DFT results

DFT (r2SCAN) run on Pd₄Cu₃Ge (100) (I4/mmm, #139) (remark: on (100), nearest to Cu and Pd) finished: barrier to splitting adsorbed CO2 in r2SCAN = 1.27 eV, barrier to splitting gaseous CO2 in r2SCAN = 1.143 eV, energy of CO2's fragments side by side in r2SCAN = 0.47 eV, transition-state energy for splitting CO2 in r2SCAN = 1.14 eV
DFT (r2SCAN) run on Ho₂MgTe₄ (Fd-3m, #227), temperature: 300 finished: lattice thermal conductivity along c at 300 K by the Boltzmann equation in r2SCAN = 3.30 W/(m K)
DFT (r2SCAN) run on Y₃Cu₄Ge₄ (121) (Immm, #71) finished: work function = 3.94 eV
DFT (r2SCAN) run on CrBe₈Si₇As₁₂P₄ (P1, #1) finished: density = 3.78 g/cm³, energy above competing phases = 47 meV/atom, cohesive energy = 3.87 eV/atom
r2SCAN+D4 run on Ag2PtF6 (R-3), (0001) surface finished: ionization potential = 7.59 eV
the study of a defect (r2SCAN, against HSE06's band edges) run on zinc-blende CdSe (F-43m), interstitial Li finished: defect's formation energy in mid-gap, under the growth that favours it = -0.38 eV, interstitial's formation energy in mid-gap, from its element = -1.76 eV
the study of doping limits (r2SCAN+rVV10, against HSE06's band edges) run on Mg₃TeSe₂ (Cc, #9) finished: n-type doping limit below the conduction-band bottom = -0.49 eV, p-type doping limit above the valence-band top = 0.44 eV, lower doping limit = -0.49 eV
learned potential, on a structure that it relaxed and DFT didn't run on Ti₁₁O₁₄ (10-1) (C2/m, #12), slab: large finished: adsorption energy of H by a learned potential, on a structure that it relaxed and DFT didn't = -0.078 eV
the study of adsorption in HSE06 (starting from r2SCAN's structures) run on ScHfN2 (R-3m), (10-14) surface finished: adsorption energy of H by HSE06 = -0.23 eV
DFT-PBEsol run on Y4BiTe3 (I4/mmm) finished: bulk modulus = 67 GPa
hybrid DFT (HSE06) run on Sr₂CaTi₃O₉ (P4/mmm, #123), carriers: electrons finished: least vertical distance from the electrons' band to the next, near its edge, in HSE06, up to 5 eV = 0.00 eV
hybrid DFT (HSE06) run on Tl₂HfSe₃ (P2₁/m, #11) finished: calculated least direct gap = 1.10 eV, calculated band gap with spin-orbit coupling = 0.82 eV